Ru (P63/mmc), interstitial P, under 1 bar of P2, if no compound forms by RPBE on rescaled r2SCAN geometries (remark: not checked against measurements; the small cell strains the interstitial, raising its energy) → log10 of the solubility in P atoms per host atom (100 °C) -38.9, log10 of the solubility in P atoms per host atom (400 °C) -23.9, log10 of the solubility in P atoms per host atom (800 °C) -16.9
Rh (Fm-3m), P trapped at a vacancy, vacancies in equilibrium, under 1 bar each of PH3 and H2, if no compound forms by PBEsol on rescaled r2SCAN geometries (remark: not checked against measurements; it has a very soft mode at the vacancy, so its vibrations are rough; beyond the dilute limit, so only a formal value) → log10 of the solubility in P atoms per host atom (100 °C) 10.4, log10 of the solubility in P atoms per host atom (400 °C) 7.1, log10 of the solubility in P atoms per host atom (800 °C) 5.8
tungsten (Im-3m), vacancy-trapped phosphorus, vacancies in equilibrium, under 1 bar of P2, if no compound forms by PBEsol on rescaled r2SCAN geometries (remark: not checked against measurements) → log10 of the solubility in P atoms per host atom (100 °C) -2.0, log10 of the solubility in P atoms per host atom (400 °C) -2.8, log10 of the solubility in P atoms per host atom (800 °C) -3.0
molybdenum (Im-3m), P_i center, under 1 bar of P2, if no compound forms by r2SCAN+rVV10 on rescaled r2SCAN geometries (remark: not checked against measurements) → log10 of the solubility in P atoms per host atom (100 °C) -43.7, log10 of the solubility in P atoms per host atom (400 °C) -26.3, log10 of the solubility in P atoms per host atom (800 °C) -18.2
copper (Fm-3m), P_i center, under 1 bar of P2, if no compound forms by PBEsol on rescaled r2SCAN geometries (remark: not checked against measurements) → log10 of the solubility in P atoms per host atom (100 °C) -21.3, log10 of the solubility in P atoms per host atom (400 °C) -13.5, log10 of the solubility in P atoms per host atom (800 °C) -9.8
titanium aluminide (P4/mmm), P_i center, under 1 bar each of PH3 and H2, if no compound forms by RPBE on rescaled r2SCAN geometries (remark: not checked against measurements; run without spin, though r2SCAN would give the crystal moments) → log10 of the solubility in P atoms per host atom (100 °C) -12.4, log10 of the solubility in P atoms per host atom (400 °C) -6.8, log10 of the solubility in P atoms per host atom (800 °C) -4.1
CuAl2 (I4/mcm), interstitial P, under 1 bar of P2, if no compound forms by r2SCAN+rVV10 on rescaled r2SCAN geometries (remark: not checked against measurements) → log10 of the solubility in P atoms per host atom (100 °C) -5.1, log10 of the solubility in P atoms per host atom (400 °C) -4.8, log10 of the solubility in P atoms per host atom (800 °C) -4.6
iridium (Fm-3m), P_i center, under 1 bar each of PH3 and H2, if no compound forms by PBEsol on rescaled r2SCAN geometries (remark: not checked against measurements; the small cell strains the interstitial, raising its energy) → log10 of the solubility in P atoms per host atom (100 °C) -45.4, log10 of the solubility in P atoms per host atom (400 °C) -25.1, log10 of the solubility in P atoms per host atom (800 °C) -15.5